Sr(BF4)2 (space group P-3m1) by DFT-HSE06 -> computed band gap 10.2 eV
monoclinic Pu2Cs2O7 (space group No. 12) by DFT-HSE06 -> computed least direct gap 2.33 eV
tetragonal Zn4Pd2Ir (space group No. 139) by DFT-r2SCAN -> states at Fermi level with spin-orbit coupling 0.27 per eV per atom
Nb2GaSb3 (space group P-4m2) by DFT-r2SCAN -> mean Bader charge (Nb) 0.90 e, mean Bader charge (Ga) -0.16 e, mean Bader charge (Sb) -0.55 e